When a substitutional C impurity at the P site in zinc-blende GaP (BTE-RTA, T = 300 K, q = -1, n_def = 1e20 cm⁻³, carrier-phonon scattering not included) is calculated with HSE06 (partly with r²SCAN force constants) + T-matrix and Boltzmann transport (remark: the same calculation in r2SCAN missed its lab check on dopants that give free carriers; the defect's scattering is probably a little low), the phonon frequency at 50% thermal conductivity accumulation is 1.9 THz and the phonon mean free path at 50% cumulative thermal conductivity is 840 nm. When an O atom (bonded to 1 In, 2 Ga and 1 Zn; to 2 Ga and 1 Zn without the defect; 3.50 Å from the defect) at an O vacancy (charge 0; the missing O was bonded to 1 In, 1 Ga and 1 Zn; nearest metals Zn at 1.7 Å, In at 1.8 Å, Ga at 2.4 Å, Zn at 2.9 Å and In at 3.2 Å) in amorphous In-Ga-Zn-O (In:Ga:Zn = 2:1:2) is calculated with LAK on r²SCAN geometries (remark: such values missed their lab check; a learned potential made the glass), the ¹⁷O quadrupolar coupling constant C_Q is -2.25 MHz. When the gas-phase dissociation LaBr2 → LaBr + Br is calculated with CCSD(T)//ωB97X-D3(BJ) (remark: not checked against measurements; a ground state's spin is unsure), the dissociation energy at 0 K is 4.48 eV. When the reaction SiCl2(g) + H* → SiHCl2* (insertion in a surface bond) at a surface Ge atom on H-covered Ge(001)-2×1 (2.56 nm² cell) is calculated with RPBE//r²SCAN+rVV10 (remark: not checked against measurements), the activation energy with respect to the adsorbed reactant is 0.51 eV, the saddle-point energy relative to the separated reactants is 0.66 eV, the activation energy of the reverse reaction is 1.88 eV and the effective energy barrier (largest climb from any state to any later state on the path) is 0.66 eV. When polar orthorhombic Hf0.5Zr0.5O2 whose cation sites are 6.25% Y and 3.12% Ce, with 1.56% of the O sites vacant to compensate (at zero stress, one Zr15Hf14Y2CeO63 SQS realization, spatially uniform switching, roles of polar and spacer layers exchanged) is calculated with r²SCAN+rVV10, the volume per cation site (TS) is 34.08 Å^3 and the calculated electronic band gap (at the transition state) is 2.35 eV. We ran r²SCAN+rVV10 on a 6-atom Rh cluster on bare TiN(100) (unreacted with the surface) (remark: this method missed its lab check; a larger cell may hold a lower, longer shape) and found that its energy of the heaped or upright form less the flat-lying form is -0.55 eV. When an O atom (neighbours Ga at 1.83 Å (which has 4 O), Ga at 1.91 Å (5 O), Ga at 1.93 Å (6 O)) in Ga2O3 with an amorphous structure (quenched, defect-free, sample ID 2) is calculated with r²SCAN (remark: not checked against measurements; a learned potential made the glass), the O 1s XPS binding energy shift (initial-state approximation) referenced to the mean of all O sites in the defect-free film is 0.01 eV. When oxygen vacancy with incorporated nitrogen near the interface between amorphous HfO2 and the amorphous InGaZn4O7 beneath it (within non-crystalline InGaZn4O7, 1.8 Å from interface no. 1) is calculated with HISS (remark: one site in one model; shallow levels aren't counted; includes a wider rearrangement of the stack; its depth differs with its charge), the equilibrium trap charge state with EF at Ev of a-InGaZn4O7 is 4 e and the q(EF = E_CBM), a-InGaZn4O7 is -1 e. We ran ωB97M-V//r²SCAN+rVV10 on SiH2(NMe2)2 adsorbed on α-quartz SiO2(0001) with 9.7 geminal silanols per nm² (molecularly adsorbed at 0.70 per nm²) (remark: the same calculation in r2SCAN+rVV10 missed its lab check) and found that its binding energy to the surface (negative if bound) is -0.60 eV. When the 180° domain wall on the (21-30) plane in wurtzite ZnO (kinked IDB*, kink spacing 2½ cells, migrating by kink motion, +4% biaxial strain perpendicular to the polar axis) is calculated with r²SCAN+rVV10 (remark: not checked against measurements; small changes of the gap are unreliable), the calculated electronic band gap (of a single domain, on the supercell's k-mesh) is 1.24 eV, the calculated electronic band gap (with the walls, on the supercell's k-mesh) is 1.24 eV, the upward shift of the valence band top from its single-domain position is 0.01 eV and the CBM shift with respect to the single domain is 0.01 eV. When [Mn(C2H3N3)(H2O)5]²⁺ in aqueous solution (octahedral, sextet, ligand bound by 1 ring N, protonated at ring N; ligand, in any protonation state: 1,2,4-triazole) is calculated with ωB97M-V/SMD//B3LYP-D4 with no outer waters, the Mn partial atomic charge (IAO) is 1.46 e, the intrinsic atomic orbital charge on the 1,2,4-triazole ligand is 0.17 e, the IAO group charge averaged over the water ligands is 0.07 e, the highest IAO charge on any H atom is 0.435 e and the net spin population (α − β) on Mn is 4.81. We ran LDA on wurtzite GaN with 25% Mg and 12.5% Ta on the cation sublattice (0 GPa, Ga30Mg12Ta6N48 quasirandom supercell, single configuration) (remark: not checked against measurements) and found that its static dielectric constant perpendicular to c at fixed strain is 10.61 and its static dielectric constant along c at fixed strain is 12.41. We ran transition-state theory on ωB97M-V//r²SCAN+rVV10 on the reaction N-H* + AlMe3 → N-AlMe2* + CH4 (AlMe3 = trimethylaluminium) on amorphous Si3N4 surface with 4.3 NH2 nm⁻² and 4.3 NH nm⁻² (1.16 nm² periodic slab, gas held at 10 Pa) (remark: not checked against measurements; its edge-sharing tetrahedra may be unusually reactive; one patch of a glass that a learned potential made; the slab has a lower form) and found that its EA (Arrhenius) for volatile product desorption at 250 °C is 0.09 eV and its log10 of the desorption rate constant of the gaseous product in s⁻¹ at 250 °C is 12.6. When the gas-phase reaction SnMe3(iPr) → SnHMe3 + propene is calculated with ωB97M(2)//PBE0-D3(BJ) (remark: not checked against measurements), the heat of reaction at 298 K (ΔH, negative if exothermic) is 95.1 kJ mol⁻¹. When wurtzite-type Al0.75Sc0.25N containing Si at 6.25% of cation sites and charge-balancing cation vacancies at 2.08% of cation sites ((0001) film, εxx = εyy = -2%, single SQS cell (Al32Sc12Si3N48)) is calculated with LDA (remark: not checked against measurements), the piezoelectrically stiffened longitudinal sound velocity along the c axis is 9.37 km s⁻¹. We ran rev-vdW-DF2 on CCHCHCC(CHC)CHO on the (10-15) surface of ruthenium and found that its shortest C–Ru bond length between adsorbate and surface is 2.00 angstrom, its shortest O–Ru bond length between adsorbate and surface is 2.03 angstrom, its maximum C–C bond distance in the adsorbate is 1.49 angstrom and its C-O bond length of the adsorbed species is 1.34 angstrom. When Sc on Al's site at the intrinsic stacking fault on (111) in AlAs (aluminum arsenide) (space group F-43m) (charge state 0) is calculated with HSE06 on r²SCAN geometries (remark: not checked against measurements), the E_seg at the site nearest the fault plane, negative for binding is -0.077 eV. When the reaction O-H* + HfCl4 → O-HfCl3* + HCl at a full inhibitor layer of aniline (bound by aniline + OH* → C6H6N* + H2O; 2.3 per nm²), less one molecule per cell, on hydroxylated m-ZrO2(-111), bridging OH coverage 4.5 nm⁻² (1.33 nm² surface unit cell) is calculated with r²SCAN+rVV10 (remark: not checked against measurements; the separated products may be too high), the net reaction energy with reactants and products at infinite separation is -1.86 eV. When Sn on N's site at the I1 stacking fault on (0001) in GaN (gallium nitride) (space group P63mc) (charge state -1) is calculated with r²SCAN, the Q_Bader(Sn), site nearest the fault plane is -0.58 e, the nearest-neighbor distance of Sn on the site nearest the fault plane is 2.33 angstrom, the Bader charge on Sn in the bulk-like region far from the fault is -0.60 e and the distance between Sn and its closest neighboring atom, far from the fault is 2.33 angstrom. When the reaction C5H9O2* + H* → tBuCOOH at a full inhibitor layer of pivalic acid (bound by tBuCOOH + OH* → C5H9O2* + H2O; 3.3 per nm²) on amorphous HfO2 with 6.7 OH per 100 Å² of surface (1.19 nm² surface unit cell) is calculated with transition-state theory on HSE06-D3(BJ)//r²SCAN+rVV10 (remark: r2SCAN+rVV10 missed its lab check on layers' densities and losses; from a constrained structure, not a true saddle; one patch of a glass that a learned potential made; with estimated vibrations), the Arrhenius activation energy Ea,f of the forward step, T = 250 °C is 0.84 eV and the log10 k_fwd (k_fwd in s⁻¹) at 250 °C is 5.4. When MoF6 adsorbed on amorphous Ta2O5 with 4.7 OH per 100 Å² of surface (1.27 nm² periodic slab, gas held at 10 Pa) is calculated with transition-state theory on HSE06-D3(BJ)//r²SCAN+rVV10 (remark: not checked against measurements; includes a surface proton's move; one patch of a glass that a learned potential made; the slab has a lower form), the base-10 logarithm of the equilibrium fractional coverage of the intact adsorbate at 250 °C, without reactions is -0.1. When F on O's site in amorphous InGaZnO4 of low density (5.24 g/cm³) (at an O site originally bonded to Zn at 2.02 Å, Zn at 2.04 Å, In at 2.22 Å, In at 2.23 Å) is calculated with HISS (remark: a learned potential made the glass; not checked against measurements; one site in one model), the (+/-) level's depth below the conduction band minimum is -0.32 eV. We ran ωB97M-V//ωB97X-D3(BJ) on the gas-phase dissociation TaCl3(OtBu) → TaCl2(OtBu) + Cl (remark: not checked against measurements; spin-contaminated) and found that its dissociation energy at 0 K is 4.24 eV. We ran r²SCAN on an O atom (neighbours Ga at 1.82 Å (which has 3 O), Zn at 1.97 Å (4 O), In at 2.26 Å (6 O); 1.74 Å from the defect) at an O vacancy (charge 0; the missing O was bonded to 1 In, 1 Ga and 1 Zn; nearest metals Ga at 1.4 Å, Zn at 2.0 Å, In at 2.0 Å, In at 3.3 Å and Zn at 3.4 Å) in amorphous In-Ga-Zn-O (In:Ga:Zn = 2:3:1) (remark: such values missed their lab check; a learned potential made the glass) and found that its ¹⁷O quadrupolar coupling constant C_Q is 4.40 MHz and its asymmetry parameter of the nuclear quadrupole interaction is 0.46. We ran r²SCAN + one-dimensional multiphonon theory with HSE06 coupling on Se on Si's site in diamond cubic Si (space group Fd-3m) (net spin 0 μB at charge +2 and 1 μB at charge +1) (remark: other routes probably dominate; such values missed their lab check badly, and real capture can be far faster) and found that its hole capture cross-section σp at 300 K via direct multiphonon emission, defect charge q = +1 before capture is 1.1e-22 cm². When N_O in amorphous In-Ga-Zn-O (In:Ga:Zn = 2:1:1) (O site originally coordinated by Ga (1.87 Å) and two In (2.10, 2.25 Å), EF at the CBM, referenced to ½N2 and ½O2) is calculated with HISS (remark: a learned potential made the glass; not checked against measurements, and a related check on crystals missed; a single hole may be bound too weakly; one site in one model), the formation energy at charge 0 is 4.54 eV. We ran rev-vdW-DF2 on r²SCAN+rVV10 geometries on the reaction Si-OH + H2O → Si-OH + H2O of one molecule with one Si-OH bond in amorphous SiO2 with one OH group to six Si (modelled as Si36O75H6) (mean over 3 typical bonds) (remark: barely checked against measurements; the glass is a bond-switching model; probably about 0.2 eV too low, to judge by coupled cluster on molecules) and found that its E(TS) − E(free molecule) − E(empty glass) is 0.91 eV. When the reaction Si-H* + SiMe3(NMe2) → Si-SiMe3* + HNMe2 (SiMe3(NMe2) = (dimethylamino)trimethylsilane) on fully H-covered 4H-SiC(0001) with one adatom on each top Si site (0.98 nm² periodic slab, gas held at 10 Pa) is calculated with transition-state theory on HSE06-D3(BJ)//r²SCAN+rVV10 (remark: r2SCAN+rVV10 missed its lab check on sticking probabilities; on the hexagonally stacked one of this polytype's two terraces), the log10 of the net rate per site in s⁻¹ at 150 °C, ignoring competing reactions is -31.0, the log10 of the net rate per site in s⁻¹ at 250 °C, ignoring competing reactions is -25.5, the log10 of the net rate per site in s⁻¹ at 350 °C, ignoring competing reactions is -21.8 and the log10 of the net rate per site in s⁻¹ at 450 °C, ignoring competing reactions is -19.2. When the reaction 2 Ni(Me-amd)2(g) + SiH4(g) → Ni2Si(s) + 2 HMe-amd(g) + 2 CH3NCCH2(g) + 2 CH2NH(g) + 2 H2(g) (HMe-amd: N,N'-dimethylacetamidine, Me-amd: N,N'-dimethylacetamidinate) is calculated with rev-vdW-DF2 (remark: this method missed its lab check, putting depositions too far uphill), the electronic reaction energy ΔEr is 1.41 eV, the Gibbs free energy change at 200 °C for gaseous reactants and products each at 1 bar is -2.57 eV, the Gibbs free energy change at 300 °C for gaseous reactants and products each at 1 bar is -3.32 eV and the Gibbs free energy change at 400 °C for gaseous reactants and products each at 1 bar is -4.08 eV. We ran B2GP-PLYP-D3(BJ)//ωB97X-D3(BJ) on gaseous SnH3(OMe) (name: trihydrido(methoxo)tin) (remark: not checked against measurements) and found that its vertical ionization energy is 9.91 eV and its adiabatic ionization energy is 9.23 eV. We ran r²SCAN on TaGa3 (space group I4/mmm) (r2SCAN structure) and found that its ballistic conductance per unit area across the (001) plane is 0.181 ×10¹⁵ S/m², its ballistic conductance per unit area across the (100) plane is 0.163 ×10¹⁵ S/m², its ballistic conductance per unit area across the (110) plane is 0.160 ×10¹⁵ S/m², its ballistic conductance per unit area across the (101) plane is 0.170 ×10¹⁵ S/m² and its ballistic conductance per unit area across the (111) plane is 0.164 ×10¹⁵ S/m². When a Zn atom (bonded to 4 O; 3.51 Å from the defect) at an O vacancy (charge 0; the missing O was bonded to 1 In and 3 Zn; nearest metals Zn at 1.7 Å, In at 1.9 Å, Zn at 2.1 Å, Zn at 2.4 Å and Zn at 3.2 Å) in amorphous InZnO_x (In/Zn = 1/3) is calculated with LAK on r²SCAN geometries (remark: such values missed their lab check; a learned potential made the glass; it may ionize in a larger cell; the sign means little, as η is near 1), the C_Q(⁶⁷Zn) is 18.7 MHz.